Computed values

Hf₃SSe₅ (R3), nanosheet, 2 layers by optB88-vdW => hole effective mass mh* harmonically averaged over directions 0.208 mₑ
H₂CoO₂ (P3̄m1) by rev-vdW-DF2 => mean atomic volume 7.7 Å³/atom
Ti₂CO (R3̄m), neutral vacancy on the Ti sublattice, 28-atom cell, from the pure elements by PBE (remark: doubtful: it includes the strain energy of another functional's geometry) => E_form 2.96 eV
Fe₂Mn (Fmmm) by PBEsol => total magnetic moment per atom 1.63 μB/atom